DFT results

1. YAlGeO5 (Pbam), +3% biaxial strain in the (010) plane: PBEsol conduction-band effective mass 0.42 m_e
2. Ca$_2$CN$_2$H$_2$ (P$\bar{3}$m1), in the Sr$_2$CN$_2$H$_2$ lattice: rev-vdW-DF2 conduction-band effective mass 0.95 m_e
3. C$_2$H$_6$Cl$_5$TaTe (Cmc2$_1$): rVV10 (remark: doubtful) conduction-band effective mass 4.52 m_e
4. C$_2$As$_2$F$_{12}$N$_2$Te$_4$ (P2$_1$/c), pressure: 4 GPa: HISS (remark: doubtful) conduction-band effective mass 1.29 m_e
5. KAgPbSe$_2$ (P2/c): r2SCAN conduction-band effective mass 0.56 m_e
6. LaScRh$_2$Te$_2$ (P$\bar{4}$m2): PBEsol conduction-band effective mass 0.44 m_e
7. AgCd$_2$AlSe$_4$ (Cm): PBEsol (remark: doubtful: the gap is so narrow that the bands may be inverted) conduction-band effective mass 0.07 m_e
8. K$_2$CdSnI$_6$ (R3), +1% (0001) biaxial strain: HSE06 conduction-band effective mass 0.35 m_e
9. delafossite LaCuO$_2$ (R$\bar{3}$m), -1.5% (11$\bar{2}$0) biaxial strain: r2SCAN conduction-band effective mass 0.70 m_e
10. Hf$_4$SnS$_5$Se$_5$ (P3m1): EV93 conduction-band effective mass 0.56 m_e
11. BaAl2ZrO6 (P21/c): r²SCAN+rVV10 (remark: doubtful) conduction-band effective mass 0.94 m_e
12. CsCuC$_2$ (P4/mmm), in the RbCuC$_2$ lattice: MGGAC conduction-band effective mass 0.44 m_e